Simulation summary

According to PBEsol, AlCd₄Hf₅ (#123) (+1% isotropic strain within the (001) plane) has a density of states within about 0.2 eV of the Fermi level of 0.887 states/eV per atom and a mean in-plane stress, positive in tension of 1.077 GPa.

According to r2SCAN, CuZr (Pm-3m) (+4.5% uniaxial strain along [111]) has a density of states within about 0.2 eV of the Fermi level of 1.425 states/eV per atom, a mean Fermi velocity of 2.821 10⁵ m/s, an energy relative to the unstrained cell of 9.908 meV/atom and a uniaxial stress, positive in tension of 3.996 GPa.

According to PBEsol, BaBiO3 (Pm-3m) has a density of states within about 0.2 eV of the Fermi level of 0.161 states/eV per atom, a shear modulus (Hill average) of 61.80 GPa, a Young's modulus (Hill average) of 158.2 GPa, an elastic constant C11 of 234.4 GPa, an elastic constant C12 of 62.35 GPa and an elastic constant C44 of 49.41 GPa.

At the r²SCAN+rVV10 level, PbSiC2 (R3m) (on the lattice of GeSiC2) shows a density of states within about 0.2 eV of the Fermi level of 0.318 states/eV per atom.

At the GAM level, V4FeAl2O (P-3m1) shows a density of states within about 0.2 eV of the Fermi level of 0.687 states/eV per atom.

According to HSE06, Hf₆SiSn (#200) (in the unit cell of Hf₆WSi) has a density of states within about 0.2 eV of the Fermi level of 0.911 states/eV per atom, a shear modulus (Hill average) of 51.24 GPa, a Young's modulus (Hill average) of 135.7 GPa, an elastic constant C11 of 251.6 GPa, an elastic constant C12 of 66.70 GPa and an elastic constant C44 of 33.76 GPa.

At the PBEsol level, Ir₄MnMo₃ (#65) shows a density of states within about 0.2 eV of the Fermi level of 0.661 states/eV per atom, a spin polarisation near the Fermi level of 9.24 % and a largest spin moment on one atom of 1.843 μB.

At the LDA level, orthorhombic SnTi₃ shows a density of states within about 0.2 eV of the Fermi level of 0.996 states/eV per atom.

At the PBEsol level, Al₂MoNbTi (#2) (under uniaxial strain of +2% in the [001] direction) shows a density of states within about 0.2 eV of the Fermi level of 0.773 states/eV per atom, an energy relative to the unstrained cell of 2.573 meV/atom and a uniaxial stress, positive in tension of 2.667 GPa.

According to OFR2, AuAgCu2In (R3m) has a density of states within about 0.2 eV of the Fermi level of 0.323 states/eV per atom.

At the PBEsol level, Pt6GaGe (I-42m) shows a density of states within about 0.2 eV of the Fermi level of 0.543 states/eV per atom.

According to PBEsol, Ge3Se4 (C2/m) (+1.6% biaxial strain in the (010) plane) has a density of states within about 0.2 eV of the Fermi level of 0.336 states/eV per atom, an energy relative to the unstrained cell of 2.912 meV/atom and a mean in-plane stress, positive in tension of 1.493 GPa.

According to PBEsol+D3(BJ), Al₅Sr₂Zn₃ (#115) (+1.5% isotropic strain within the (110) plane) (remark: doubtful) has a density of states within about 0.2 eV of the Fermi level of 0.366 states/eV per atom.

According to mBEEF, As₆MoNb₂ (#21) has a density of states within about 0.2 eV of the Fermi level of 0.423 states/eV per atom.

At the WC level, Pt (#166) shows a density of states within about 0.2 eV of the Fermi level of 1.849 states/eV per atom and a mean Fermi velocity of 3.487 10⁵ m/s.

According to r2SCAN, SV₂Zr (#63) has a density of states within about 0.2 eV of the Fermi level of 0.530 states/eV per atom, a shear modulus (Hill average) of 106.5 GPa, a Young's modulus (Hill average) of 265.9 GPa, a Poisson's ratio (Hill average) of 0.249, a longitudinal speed of sound in a polycrystal of 7.087 km/s and a transverse speed of sound in a polycrystal of 4.099 km/s.

At the LDA level, CsCl-type InPd (+2.4% isotropic strain within the (110) plane) shows a density of states within about 0.2 eV of the Fermi level of 0.357 states/eV per atom, a mean Fermi velocity of 9.896 10⁵ m/s, an energy relative to the unstrained cell of 11.04 meV/atom and a mean in-plane stress, positive in tension of 4.057 GPa.

According to r2SCAN, Ti₄W₅ (#139) has a density of states within about 0.2 eV of the Fermi level of 1.179 states/eV per atom.

According to LDA (VWN), CuMgMnPt (#216) (remark: not the ground state) has a density of states within about 0.2 eV of the Fermi level of 0.526 states/eV per atom, a mean Fermi velocity of 5.979 10⁵ m/s, a spin polarisation near the Fermi level of -30.16 % and a largest spin moment on one atom of 3.619 μB.

According to PBEsol+SOC, Al₂CrGe₂Nb₃ (#156) (remark: not the ground state) has a density of states within about 0.2 eV of the Fermi level of 0.740 states/eV per atom, a largest spin moment on one atom of 1.359 μB and a largest orbital moment on one atom, in size of 0.002 μB.

According to HSEsol, B₃CCo₂Gd₂ (#1) (pressurized to 1.5 GPa) has a density of states within about 0.2 eV of the Fermi level of 0.270 states/eV per atom, a spin polarisation near the Fermi level of 6.44 % and a largest spin moment on one atom of 7.024 μB.

According to PBEsol, Co₃Sr (#166) has a density of states within about 0.2 eV of the Fermi level of 0.900 states/eV per atom, a mean Fermi velocity of 2.874 10⁵ m/s, a spin polarisation near the Fermi level of -31.87 % and a largest spin moment on one atom of 1.460 μB.

According to LDA, Te₂Zr (#186) (+3.6% [11-20] uniaxial strain, lateral dimensions fixed) has a density of states within about 0.2 eV of the Fermi level of 0.324 states/eV per atom.

At the LDA level, Mg7Zn (P-6m2) (-0.5% uniaxial strain along [1-100]) (remark: doubtful) shows a density of states within about 0.2 eV of the Fermi level of 0.297 states/eV per atom.